Simulation summary

## oxygen on a monolayer of Ti on V(110) at +4% strain
BEEF-vdW (VASP, free layers: 2, k points: 12, layers: 4) results
adsorption energy E_ads of O at 1/4 monolayer: -5.47 eV
change in work function at a coverage of 1/4 monolayer: -0.11 eV